DFT results

[PET-OMat-S (machine-learned potential)] ZrSnS2Se2 (Cm), Ta at the Sn position (5-fold site), site fraction 1/4: substitution energy = -1.88 eV